First-principles data

## elementary step AlH3(N(CH3)3)(ads) → AlH2(N(CH3)3)(ads) + H(ads) on Ru(0001) bearing a F precoverage of 11.8 nm⁻², slab area 1.02 × 10⁻¹⁴ cm² per cell
rev-vdW-DF2 results
remark: this method missed its lab check on clean surfaces' barriers; the saddle has no imaginary mode on a rigid slab; the saddle is mainly another motion than the bond's breaking; the clean surface's value is doubtful
ΔEa,app (covered − clean), with gas-phase reference states: -0.27 eV

## O loss from adsorbed HCHO to give CH2* and O* on Mo(110) after preadsorption of 2.3 C5H5 per nm², slab area 1.75 × 10⁻¹⁴ cm² per cell
optB88-vdW//rev-vdW-DF2 results
remark: the same calculation in rev-vdW-DF2 missed its lab check on clean surfaces' barriers; the clean surface's cell may differ in width
ΔEa,app (covered − clean), with gas-phase reference states: 0.05 eV

## the reaction Rh(acac)(cod)* + O* → Rh(CH3C(O)CHC(CH2)O)(cod)* + OH* on Rh(211) precovered with 7.9 O per nm², 1.78 nm² cell, acac: acetylacetonate, cod: 1,5-cyclooctadiene
RPBE//rev-vdW-DF2 results
remark: the barrier may be too high, as the path starts above the reactants' lowest state; the layer rearranges into a higher form than its reference, and a lower one may exist; the clean surface was searched harder than the layer; it binds differently on the clean surface; the clean surface's cell may differ in width
ΔEa,app (covered − clean), with gas-phase reference states: 2.82 eV

## the reaction NiCp(NO)* → Ni(cyclo[CCHCHCHCH])(NO)* + H* on Ni/Si-terminated NiSi(111) precovered with 1.9 (Cp) per nm², 1.54 nm² cell
optB88-vdW//rev-vdW-DF2 results
remark: the same calculation in rev-vdW-DF2 missed its lab check on clean surfaces' barriers; the clean surface's cell may differ in width
ΔEa,app (covered − clean), with gas-phase reference states: -0.22 eV

## the reaction Si2H6* → SiH3SiH2* + H* on Si-terminated NbSi2(10-12) precovered with 13.7 Si per nm², 1.53 nm² cell
RPBE//rev-vdW-DF2 results
remark: the layer has a lower arrangement that the search missed; it binds differently on the clean surface
ΔEa,app (covered − clean), with gas-phase reference states: 1.16 eV

## reaction HCOOH* + F* → HCOO* + HF* on Ir(211) precovered with 12.8 F per nm², slab area 1.09 × 10⁻¹⁴ cm² per cell
rev-vdW-DF2 results
remark: this method missed its lab check on clean surfaces' barriers; the layer rearranges into a higher form than its reference, and a lower one may exist; it binds differently on the clean surface; the clean surface's value is doubtful
ΔEa,app (covered − clean), with gas-phase reference states: 1.80 eV

## elementary step Si3H8(ads) → SiH3SiHSiH3(ads) + H(ads) on CsCl-structured RuSi(110) terminated by both Ru and Si, at a trimethylenemethane precoverage of 2.1 nm⁻², 0.97 nm² cell, tmm: trimethylenemethane
r2SCAN+rVV10//rev-vdW-DF2 results
remark: the same calculation in rev-vdW-DF2 missed its lab check on clean surfaces' barriers; the barrier may be far too high, as the path may not begin at the reactant's lowest pose; the clean surface was searched harder than the layer
ΔEa,app (covered − clean), with gas-phase reference states: 1.11 eV

## the reaction Ni(EtCp)2* → Ni(EtCp)* + (EtCp)* on Al/Ni-terminated NiAl(110) precovered with 7.3 CH3 per nm², 1.64 nm² cell
optB88-vdW//rev-vdW-DF2 results
remark: the same calculation in rev-vdW-DF2 missed its lab check on clean surfaces' barriers; the barrier may be too high, as the path starts above the reactants' lowest state; a lower path, on which other bonds change too, may exist; the clean surface's value is doubtful
ΔEa,app (covered − clean), with gas-phase reference states: 2.01 eV

## the reaction SiCl4* → SiCl3* + Cl* on Si-terminated CoSi2(111) precovered with 16.1 Si per nm², 1.12 nm² cell
r2SCAN+rVV10//rev-vdW-DF2 results
remark: the same calculation in rev-vdW-DF2 missed its lab check on clean surfaces' barriers; it binds differently on the clean surface
ΔEa,app (covered − clean), with gas-phase reference states: -0.12 eV